Simulation summary

TiCrC2 (space group R-3m), neutral Ti-on-Cr antisite, 28-atom cell, from the pure elements by r²SCAN → E_form -2.20 eV
bcc iron(110) (space group Im-3m), 22.0 Å thick layer by GGA-PBE → surface energy per unit area 2.49 J m⁻² [experimental value: Fe (δ, Im-3m): mean surface energy 1.91 J/m² (at melting point, in argon, zero creep)]